Compound; Case; Functional; Remark; Result
GaP (F-43m) with a substitutional selenium concentration of 1.5×10²¹ cm⁻³ (6.25% of the phosphorus sublattice); periodic neutral impurities, r2SCAN lattice of the undoped host, spin-orbit coupling neglected; r2SCAN meta-GGA; the same calculation in HSE06 missed its lab check; calculated change in the band gap (undoped host with as many electrons in jellium) -0.019 eV
MoO2I2* → MoOI2* + O* on Mo(321) already carrying 16.2 × 10¹⁴ B adatoms/cm²; supercell area of 1.11 nm²; harmonic transition-state theory on optB88-vdW//rev-vdW-DF2; "the same calculation in rev-vdW-DF2 missed its lab check on clean surfaces' barriers; it may split as it lands; the saddle has no imaginary mode on a rigid slab; the surface itself rearranges; the search may have missed a lower arrangement of the layer; may be too fast, as any rise to the separated fragments isn't counted"; "log10 of the forward rate constant in s⁻¹ (200 °C) 3.8; log10 of the forward rate constant in s⁻¹ (300 °C) 5.3; log10 of the forward rate constant in s⁻¹ (400 °C) 6.4"